Calculated properties

At the r²SCAN level, Ti3Pd2PtGe2Si in Amm2 (+1% uniaxial strain along [001]) shows a unit-cell edge length a of 3.691 Å, a b-axis length of 11.34 Å, a lattice parameter c of 6.589 Å, a density of 8.730 g cm⁻³, a mean nearest-neighbor separation of 2.553 Å and a shortest bond length from Pd to its first coordination sphere of 2.484 Å.